Computed values

According to HSE06 hybrid DFT, orthorhombic cadmium diphosphide has a mean electron mass of 0.49 electron masses.
According to GLLB-SC, a 2D slab of indium monoselenide (InSe) has a mean electron mass of 0.20 electron masses.
At the rVV10 level, monoclinic C₁₀H₆Tl₂F₄N₄ (C2/m, No. 12) (P = 2 GPa) shows a mean electron mass of 1.55 electron masses.
According to AM05, orthorhombic MgLu₂O₄ (Cmce, No. 64) has a mean electron mass of 0.35 electron masses.